Simulation summary

Compound & Space group & Case & Method & Remark & Result \\
\hline
ordered Hg$_{0.75}$Zn$_{0.25}$Se$_{0.25}$S$_{0.25}$Te$_{0.5}$ & Amm2 & - & PET-MAD-S 1.6+D3(BJ) (machine-learned potential) & - & transverse elastic wave velocity in the polycrystal 1.474 km s⁻¹; θ$_D$ from the mean sound velocity 160.3 K \\
Al$_3$As$_2$Bi & Imm2 & on the lattice of Al3As2Sb & DFT-PBEsol & - & frequency of the lowest Γ-point optical mode (negative values denote imaginary frequencies) 49.13 cm⁻¹ \\
TiNbMnRu & Cmm2 & - & DFT-PBEsol & - & atomic volume 14.0 A^3/atom \\
Ru$_3$As$_2$ & P$\bar{3}$m1 & - & rSCAN & - & density of states within about 0.2 eV of the Fermi energy 0.577 states/eV per atom \\
tetragonal ordered Cs0.5RbK0.5S & P-4m2 & ε = +3.6% along [100], all other strain components zero & PBEsol+D3(BJ) & - & computed band gap E$_g$ 2.14 eV \\
LiZrPtGa & F$\bar{4}$3m & +4.5% biaxial strain in the (001) plane & hybrid DFT (HSE06) & - & computed direct gap E$_g$,dir 2.027 eV \\
Hf$_2$InN & P6$_3$/mmc & - & OFR2 & - & E$_{form}$ -1.19 eV per atom \\
MgBe$_7$S$_5$Se$_3$ & P3m1 & - & r²SCAN+SOC & - & atomic volume 16.4 A^3/atom \\
PtRh & R-3m & - & DFT (r2SCAN) & - & atomic volume 14.5 A^3/atom \\
HgMg3S2Se2 & Pmm2 & - & PBE0 & - & computed band gap E$_g$ 2.94 eV \\
ReRh$_2$ & Cmcm & - & DFT (r2SCAN) & - & maximum distance from Re to its first-shell neighbors 2.723 Å \\
Mo2WAl & Fm-3m & - & hybrid DFT (HSE06) & without LO-TO splitting & highest phonon wavenumber at q = 0 (without LO–TO splitting) 331 cm⁻¹ \\
HfSi$_2$GeO$_8$ & Cmm2 & at 1.5 GPa & DFT-PBEsol & - & atomic volume 9.3 A^3/atom \\
Sc3RuPt2 & P4/mmm & - & PET-OMat-S (machine-learned potential) & - & E$_{form}$ -1.03 eV per atom \\
Ti6PtIn & Pm-3 & - & DFT (r2SCAN) & - & density of states within about 0.2 eV of the Fermi energy 1.061 states/eV per atom \\
PtAu$_3$ & C2/m & - & EAM (force field) & without LO-TO splitting & highest phonon wavenumber at q = 0 (without LO–TO splitting) 134 cm⁻¹ \\